Computed values

[transition-state theory on optB88-vdW//r2SCAN+rVV10] amorphous HfO2 with 6.7 OH per nm², (cyclopentadienyl)tris(dimethylamido)hafnium adsorbed on a full inhibitor layer of benzotriazole (bound by benzotriazole + OH* → C6H4N3* + H2O; 4.2 per nm²), 1.19 nm² cell (remark: not checked against measurements; one patch of a glass that a learned potential made; with estimated vibrations): Arrhenius E_des for intact molecular desorption at 250 °C = 1.08 eV, base-10 logarithm of the rate constant for desorption of the intact molecule in s⁻¹ at 150 °C = 6.3, base-10 logarithm of the rate constant for desorption of the intact molecule in s⁻¹ at 250 °C = 8.7, base-10 logarithm of the rate constant for desorption of the intact molecule in s⁻¹ at 350 °C = 10.4
[transition-state theory on rev-vdW-DF2//r2SCAN+rVV10] clean W(110) surface, MoO2Cl2 adsorbed on a full inhibitor layer of butanethiol (bound by BuSH → C4H9S* + ½ H2; 6.1 per nm²), less one molecule per cell,, simulation cell cross-section 1.48 nm² (remark: not checked against measurements; it binds more strongly between the inhibitors; the adsorbed precursor is ionized, so this holds only at about one per cell; the reference layer relaxed to a lower form; with estimated vibrations): Arrhenius E_des for intact molecular desorption at 400 °C = 0.69 eV, base-10 logarithm of the rate constant for desorption of the intact molecule in s⁻¹ at 250 °C = 9.7, base-10 logarithm of the rate constant for desorption of the intact molecule in s⁻¹ at 400 °C = 11.2, base-10 logarithm of the rate constant for desorption of the intact molecule in s⁻¹ at 550 °C = 12.2